{"formula": "theta-alumina", "case": "Fe interstitial migration, path: the lowest for long-range travel along one line, charge +1", "xc": "DFT (PBEsol)", "remark": "the supercell may bias an open shell's anisotropy; not checked against measurements", "strain derivative of the migration barrier for biaxial strain in the (001) plane (tensile positive) [meV/%]": 12, "strain sensitivity of the diffusion (migration) barrier, ∂Em/∂ε, uniaxial stress along [100], tension positive [meV/%]": 1}